| Formula | Case | Functional | Remark | Conduction band edge E_c at 0.53 of the Γ–K distance from the zone center, relative to the vacuum level on the upper side [eV] | Share of the CBM partial charge density in layer 1 from the bottom [%] | Share of the CBM partial charge density in layer 2 from the bottom [%] | Share of the CBM partial charge density in layer 3 from the bottom [%] | Share of the CBM partial charge density in layer 4 from the bottom [%] | Share of the CBM partial charge density in layer 5 from the bottom [%] |
|---|---|---|---|---|---|---|---|---|---|
| 5-layer stack of WS2 in AbA BcB CaC AcA CaC stacking | bottom-up stacking notation, uppercase anions | rev-vdW-DF2 with spin-orbit coupling | not checked against measurements | -4.424 | 32 | 39 | 21 | 5 | 2 |